DFT results

According to PET-OMAD-S (machine-learned potential), TaWO4 [Cmmm] has a lowest optical phonon at the zone centre (negative if imaginary) of 116.8 cm⁻¹. According to r²SCAN, tetragonal lead cadmium telluride (PbCdTe₂) [I4/mcm] (at 4.5 GPa) has a change in volume of -8.491 %. According to r²SCAN, SnMoO4F2 [Pmmm] (at 6 GPa) has a density of states within about 0.2 eV of the Fermi level of 0.226 states/eV per atom. At the r²SCAN level, trigonal niobium tungsten tin selenide (NbWSn₂Se₈) [P3m1] (at 6 GPa) shows a density of states within about 0.4 eV of the Fermi level of 0.364 states/eV per atom. According to GGA-PBEsol, hexagonal ordered InGa₀.₅Al₀.₅O₃ [P6̄m2] (remark: doubtful) has a hole mass (harmonic mean over directions) of 1.769 m_e. At the r²SCAN level, a two-dimensional (2D) nanosheet of ordered MoS₁.₅Se₀.₅ (-1.2% biaxial strain in its plane) (remark: doubtful) shows an electron affinity of 4.31 eV. At the PET-OMat-S (machine-learned potential) level, rhombohedral ordered In₀.₅Al₀.₅P₀.₅As₀.₅ [R3m] (on the lattice of InGaPAs) shows a lowest optical phonon at the zone centre (negative if imaginary) of 68.70 cm⁻¹. According to GGA-PBEsol, monoclinic ordered Zr₀.₂₅Ti₀.₇₅O₂ [Cm] (+2% uniaxial strain along [100]) has a volume of 12.1 Å³ per atom. At the HSE level, wurtzite GaAs [P6₃mc] (-1.5% biaxial strain in the (0001) plane) shows a theoretical smallest direct gap of 1.133 eV. Measurements on unstrained GaAs (sphalerite, F-43m) find a band gap of 1.43 eV (at Γ). According to PET-OMAD-S (machine-learned potential), a two-dimensional (2D) nanosheet of tantalum tin telluride (TaSnTe₄) (+1% biaxial strain in its plane) has a lowest optical phonon at the zone centre (negative if imaginary) of 17.17 cm⁻¹. At the GGA-PBE level, orthorhombic Zr₈CN₃ [C222] (at 4 GPa) shows a density of states within about 0.4 eV of the Fermi level of 0.489 states/eV per atom. According to r²SCAN, InGa3Al2N6 [P-4m2] (+1.5% biaxial strain in the (001) plane) has a mean electronic relative permittivity of 5.591. According to GGA-PBEsol, cubic barium titanium lead oxide (Ba₂TiPbO₆) [Fm3̄m] has a volume of 13.9 Å³ per atom. At the EAM (force field) level, orthorhombic intermetallic Pt₂NiAg₂Cu₇ [Pmmm] shows a shear modulus (Hill average) of 33.21 GPa, a Young's modulus (Hill average) of 90.32 GPa, a Poisson's ratio (Hill average) of 0.360, a longitudinal speed of sound in a polycrystal of 3.575 km/s, a transverse speed of sound in a polycrystal of 1.673 km/s and an elastic Debye temperature of 238.9 K. At the r²SCAN+D3(BJ) level, trigonal WNbSe₃Te [P3m1] shows a volume of 22.4 Å³ per atom. According to HSE06@PBE, a two-dimensional (2D) nanosheet of niobium rhenium sulfide (NbReS₄) (+2.4% biaxial strain in its plane) has an electron affinity of 4.53 eV. According to CHGNet 0.3.0 (machine-learned potential), monoclinic tantalum niobium oxide (TaNbO₅) [Pm] (+2% biaxial strain in the (010) plane, other dimensions held) (remark: doubtful) has an energy relative to the unstrained cell of 16.08 meV/atom and a mean in-plane stress, positive in tension of 7.410 GPa. At the GGA-PBEsol level, rhombohedral titanium bismuth ruthenium oxide (TiBiRu₂O₆) [R3] (+1% biaxial strain in the (11-20) plane) shows a volume of 11.6 Å³ per atom. According to SevenNet-0 (machine-learned potential), LuTbMn4 [F-43m] has a formation energy of 0.07 eV per atom. At the PW91 level, MgSiN2 [R3m] shows a volume of 11.2 Å³ per atom. According to r²SCAN, cubic ReK₂Br₆ [Fm3̄m] (remark: not the ground state) has a Poisson's ratio (Hill average) of 0.281, a longitudinal speed of sound in a polycrystal of 2.448 km/s, a transverse speed of sound in a polycrystal of 1.350 km/s and an elastic Debye temperature of 141.5 K. According to GGA-PBEsol, orthorhombic HfSi₂N₄ [Imma] (on the lattice of GeSi2N4) has a mean distance to the nearest neighbour of 1.790 Å and a mean distance from the Hf site to its 6 nearest neighbours of 2.043 Å. At the WC level, monoclinic ordered In₀.₅Ga₀.₂₅Al₀.₂₅Sb [Cm] (remark: doubtful: it includes the strain energy of another functional's geometry) shows a formation energy of -0.09 eV per atom. According to GGA-PBE, monoclinic ordered Sn₀.₅Ge₀.₅O₂ [P2₁/c] has a hole mass (harmonic mean over directions) of 1.516 m_e.